Calculated properties

HSE06@PBE run on (110)-oriented cubic Cl6 Cs1 K1 Sn1 surface in F-43m, 7.4 Å film finished: EA = 4.13 eV
GFN1-xTB (tight binding) run on zinc blende Sn0.5Si0.5 finished: average volume per atom = 27.4 Å³ per atom